Calculated properties

## a-InGaZnO4, O atom (bonded to 1 In, 1 Ga and 1 Zn; 3.19 Å from the defect) at an O vacancy holding one H (charge -1; as H on metal; the missing O was bonded to 1 In, 1 Ga and 2 Zn; nearest metals Ga at 2.0 Å, In at 2.1 Å, Zn at 2.3 Å, Zn at 2.4 Å and In at 3.6 Å)
HSE06 on r²SCAN geometries results
remark: such values missed their lab check; a learned potential made the glass; it may ionize in a larger cell; metals trap two of the electrons, and in HSE06 such forms are almost never as stable as charge +1
¹⁷O QCC (C_Q): 3.98 MHz